1. CuZnCl3 [C2/m, no. 12]: r²SCAN r2SCAN band gap without spin-orbit coupling 1.91 eV
2. Pb6(Te2O6)(TeO3)2Br4 [C2/m, no. 12]: r²SCAN r2SCAN band gap without spin-orbit coupling 3.03 eV
3. C2H6NO4RbS2 [P21/c]: r²SCAN r2SCAN band gap without spin-orbit coupling 6.09 eV
4. FrAs2 [C2/m, no. 12]: r²SCAN r2SCAN band gap without spin-orbit coupling 0.64 eV
5. CaCeF6 [Fm-3m]: r²SCAN r2SCAN band gap without spin-orbit coupling 3.55 eV
6. PtS6Cl2 [P-1, no. 2]: r²SCAN r2SCAN band gap without spin-orbit coupling 1.72 eV
7. Na2Cr2O7·2H2O [P2_1, no. 4]: r²SCAN r2SCAN band gap without spin-orbit coupling 3.07 eV
8. LaMgCuP2 [P3m1, no. 156]: r²SCAN r2SCAN band gap without spin-orbit coupling 0.72 eV
9. C24H22I6S6 [P-1]: r²SCAN r2SCAN band gap without spin-orbit coupling 1.04 eV
10. C9H17NO3 [P2_1, no. 4]: r²SCAN r2SCAN band gap without spin-orbit coupling 5.38 eV
11. C5H7Br3N2 [P2_1/c, no. 14]: r²SCAN r2SCAN band gap without spin-orbit coupling 4.27 eV
12. Ba2NiH4 [C2/c, no. 15]: r²SCAN r2SCAN band gap without spin-orbit coupling 0.71 eV